Calculated properties

| Formula | System | Method | Remark | Result |
|---|---|---|---|---|
| a free-standing (011) film of 8 cation layers cut from polar orthorhombic (Pca21) HfO2 | polar axis c, with 2 × (O replaced by 2 F) on each face per 37 Å² cell | r2SCAN on r2SCAN+rVV10 geometries | not checked against measurements | parent-crystal ΔE vs. bulk monoclinic (P21/c) 61.7 meV per cation; vacuum level (VL) offset of the +P face with respect to the −P face -1.94 eV |
| a free-standing (001) film of 6 cation layers cut from tetragonal (P42/nmc) ZrO2 | indexed on a 3.6 × 3.6 × 5.2 Å cell, with 2 × (O replaced by 2 F) on each face per 26 Å² cell | PBEsol on r2SCAN+rVV10 geometries | not checked against measurements | parent-crystal ΔE vs. bulk monoclinic (P21/c) 78.7 meV per cation |
| free-standing (001) slab of polar orthorhombic (Pca21) Hf0.5Zr0.5O2 with 6 cation layers | polar c axis, alternating Hf and Zr planes, 1×2 supercell, 3 F⁻ adsorbed on the positive surface and 3 O replaced by F on the negative surface per 53 Å² cell | r2SCAN+rVV10 | not checked against measurements | parent-crystal ΔE vs. bulk monoclinic (P21/c) 39.3 meV per cation |